Ni<sub>3</sub>Al (space group Fm-3m)
functional: HSE06
density of states within about 0.2 eV of the Fermi energy: 0.361 states/eV per atom
mean carrier speed at the Fermi energy: 5.397 10⁵ m/s

Na<sub>2</sub>SnZrS<sub>4</sub> (space group P2/m), at the lattice parameters of Na<sub>2</sub>SnZrSe<sub>4</sub>
functional: PBEsol
lowest optical-branch frequency at the BZ center (negative for an imaginary mode): 33.48 cm⁻¹